cubic Cu7Au in Fm-3m; DFT-HSE06; density of states within about 0.2 eV of the Fermi energy 0.231 states/eV per atom
rhombohedral ZnNi2RuSc4 in R-3m; r2SCAN+rVV10; formation energy -0.51 eV atom⁻¹
rhombohedral ZrTeBrI in R3m; r2SCAN+rVV10+SOC; cell volume per atom 32.9 Å³ per atom
tetragonal ordered SrHf0.5Ti0.5O3 in P4mm; DFT-PBEsol; formation energy -3.36 eV atom⁻¹
cubic SnMn3 in Fm-3m; BLYP (remark: not the ground state); total magnetic moment per atom 1.65 μ_B/atom
tetragonal Ni3CoPtFe5 in P4mm, biaxial ε∥ = +1.6%, (001) plane; MGGAC; density of states within about 0.2 eV of the Fermi energy 0.644 states/eV per atom; near-EF spin polarization -61.38 %; largest on-site spin moment 3.089 μ_B
hexagonal SnPbCu2La2 in P-6m2, biaxial ε∥ = -0.8%, (0001) plane; DFT-PBEsol; cell volume per atom 24.3 Å³ per atom
ilmenite-type VCuO3 in R-3; DFT-HSE06; calculated band gap 1.42 eV